Q: What does MS-B86bl give for monoclinic CaPbCdO2Cl2 (Cm, #8)?
A: The average electron effective mass is 0.67 m_0.